Simulation summary

SnO (Cmc21) (at 2 GPa) was studied in rev-vdW-DF2, where its m$_{h}$* (harmonic average over directions) equals 0.899 m₀.
Within PBEsol, cubic RbCdF$_{3}$ (Pm$\bar{3}$m, no. 221) (remark: doubtful) is found to have a m$_{h}$* (harmonic average over directions) of 0.905 m₀.
CdPbSe$_{2}$ (P3m1, no. 156) was studied in PBEsol (remark: doubtful), where its m$_{h}$* (harmonic average over directions) equals 0.601 m₀.
Within PBE, LaLuO$_{3}$ (P3m1, no. 156) is found to have a m$_{h}$* (harmonic average over directions) of 1.126 m₀.
Within LDA, lonsdaleite (C) (P63/mmc) (+2% biaxial strain in the (0001) plane) is found to have a m$_{h}$* (harmonic average over directions) of 0.463 m₀. In the lab, C (diamond, Fd-3m) shows a hole mass of 1.1 m_e (single crystal, effective mass from Hall data, natural p-type, Hall measurements).
Within PBE+D3(BJ), ordered Sn$_{0.5}$Si$_{0.5}$O$_{2}$ (F222, no. 22) (under biaxial strain of -3% in the (001) plane, other dimensions fixed) (remark: doubtful) is found to have a m$_{h}$* (harmonic average over directions) of 1.599 m₀.
SiO$_{2}$ (P6$_{3}$22, no. 182) was studied in PBE (remark: doubtful), where its m$_{h}$* (harmonic average over directions) equals 1.723 m₀.
Within PBEsol, AlBN2 (P3m1) (+2% biaxial strain in the (0001) plane) is found to have a m$_{h}$* (harmonic average over directions) of 0.800 m₀, an energy relative to the unstrained structure of 10.59 meV/atom and a mean in-plane normal stress in the tension-positive convention of 10.17 GPa.